Simulation summary

We ran rev-vdW-DF2 on Ru(EtCp)2 adsorbed on Ru(10-15) precovered with 5.9 CO per nm² (1.69 nm² cell) (remark: an adsorbate's ring lies on the surface, and has nearly left its metal) and found that its shortest bond between an Ru atom of the adsorbate and an Ru atom of the surface is 2.54 Å, its nearest surface Ru distance from adsorbate C is 2.08 Å, its longest intra-adsorbate C-C bond length is 1.54 Å, its largest Ru-C bond length inside the adsorbate is 2.32 Å, its Ru–H bond length in the adsorbate is 1.82 Å and its C–H bond length in the adsorbate is 1.17 Å.

We ran rev-vdW-DF2 on Ru(tmm)(CO) adsorbed on Al/Ru-terminated RuAl(110) (tmm: trimethylenemethane) and found that its shortest bond between an Ru atom of the adsorbate and an Ru atom of the surface is 2.35 Å, its nearest surface Al distance from adsorbate Ru is 2.46 Å, its nearest surface Ru distance from adsorbate C is 1.96 Å, its nearest surface Ru distance from adsorbate H is 2.01 Å, its longest intra-adsorbate C-C bond length is 1.50 Å and its largest Ru-C bond length inside the adsorbate is 2.07 Å.